DFT results

DD-PBE0 on HSE06 geometries predicts that La on Zr's site next to a vacancy of O in monoclinic ZrO2 [P21/c] (charge -2, spin 1/2, on the O site with 3 Zr at a mean 2.09 Å, about C1 symmetry, nucleus: Zr with 7 O at 2.06 to 2.26 Å, 3.55 Å from the atom with the most spin) (remark: hardly checked against measurements for such a metal; the orbital term is left out, and may be large; the isotropic part lacks core polarization) has a ⁹¹Zr dipolar hyperfine term T (A∥ = a_iso + 2T) of -0.72 MHz.